[a thermal average over PBEsol's bands (fitted to HSE06's, with spin-orbit coupling)] B3 beryllium telluride: HSE06 hole conductivity mass m*_cond = 0.397 m_e
[hybrid DFT (HSE06)] tetragonal LiUN2 (space group I41/amd, #141): calculated E_gap = 2.20 eV
[DFT (r2SCAN)] rhombohedral Hg2Hf7O16 (space group R-3, #148): volume per atom = 12.4 Å³ per atom
[r2SCAN+rVV10] Tl2Ge2Te3 (space group C2/c): ΔE_f = -0.12 eV atom⁻¹
[DFT (r2SCAN)] monoclinic Sc2TiS5(100) surface (space group C2, #5): ionisation energy = 6.19 eV
[hybrid DFT (HSE06)] CdBeGeO4 (space group Pnma): ΔE_f = -1.86 eV atom⁻¹
[DFT (r2SCAN)] delafossite copper indium oxide: modulus of elasticity in shear = 40 GPa, Young modulus = 109 GPa
[DFT (r2SCAN)] orthorhombic CdInPS (space group Pmn21, #31): net magnetization = 0.00 μB per atom
[Meep, on r2SCAN+rVV10 with the gap of HSE06] orthorhombic PtSiS (space group Pca21, #29): ER of the wire-grid polarizer (WGP) at 248 nm = 35.2 dB, transmission of the wire grid at 248 nm = 47 %
[DFT (r2SCAN)] MgAg2Sb (space group I4/mmm): B_0 = 72 GPa
[DFT (r2SCAN)] cubic PaCoPb(100) surface (space group F-43m, #216), no spin: workfunction = 3.56 eV
[DFT (r2SCAN)] Ti6Sn7O26 (space group P21/c), (10-1) surface: γ_surf = 1.47 J m⁻²
[DFT (PBEsol)] orthorhombic CsTl2CuTiTe4 (space group P212121, #19): ΔE_f = -0.52 eV atom⁻¹
[DFT (r2SCAN)] Sn5Ge (space group Ccce): modulus of elasticity in shear = 25 GPa, Young modulus = 64 GPa
[DFT (r2SCAN)] cubic zirconium monophosphide (space group Fm-3m, #225): B_0 = 142 GPa
[hybrid DFT (HSE06)] Zr2Ta2O9 (space group Amm2): calculated smallest direct band-gap energy E_g,dir = 4.99 eV, density ρ = 6.27 g cm⁻³, energy relative to competing phases = 8 meV atom⁻¹